Computed values

Task: estimate the HSE06 on r²SCAN+rVV10 geometries result for a vacuum-separated Hf0.5Zr0.5O2 (101) slab containing 5 cation planes and constructed from the nonpolar orthorhombic structure (space group Pbcn) (indexed with a = 4.9 Å, b = 5.7 Å, c = 5.2 Å, alternating Hf/Zr layers, no adsorbates) (remark: not checked against measurements; it may have no barrier to the lower form; only metastable; the k-mesh can miss a band edge).
Answer: EA (bulk band edge, higher-vacuum-level surface) 1.40 eV and electron affinity from the bulk CBM at the surface with the lower vacuum level 1.01 eV

Q: What does one-shot HSE06 on r²SCAN+rVV10 orbitals and geometries give for a free-standing (001) film of 6 cation layers cut from θ (C2/m) Al2O3 (indexed on a 11.8 × 2.9 × 5.6 Å cell, at +2% biaxial strain, bare) (remark: not checked against measurements; the k-mesh can miss a band edge)?
A: The E_vac − E_CBM(bulk) averaged over both faces is 4.27 eV.